r2SCAN+rVV10 predicts that a C atom (in C4F6; bonded to 2 F and C, and to N of the surface; one of 2 alike) of reacted hexafluorobutadiene (turned into C4H4F6N2 (with H4N2 from the slab, on Si)) on Si(100)-(2×1) with one NH₂ and one H coadsorbed on each dimer in a non-alternating arrangement along the row (coverage 0.85 × 10¹⁴ cm⁻²) (remark: other products may be lower) has a shortest C-F bond distance of 1.37 angstrom, a maximum bond distance r_max(C–F) of 1.39 angstrom, a C–C bond length of 1.54 angstrom, a d(C–N_surf) of 1.40 angstrom and a vertical distance above the highest heavy atom of the adsorbate-free surface of 1.0 angstrom.
r2SCAN+rVV10 predicts that a C atom (bonded to 2 F and C) of intact adsorbed hexafluorobutadiene on clean (1̄11)-oriented monoclinic ZrO₂ surface (coverage 0.75 × 10¹⁴ cm⁻²) (remark: at best metastable, as a reacted form is lower) has a shortest C-F bond distance of 1.30 angstrom, a maximum bond distance r_max(C–F) of 1.31 angstrom, a C–C bond length of 1.33 angstrom and a vertical distance above the highest heavy atom of the adsorbate-free surface of 2.9 angstrom.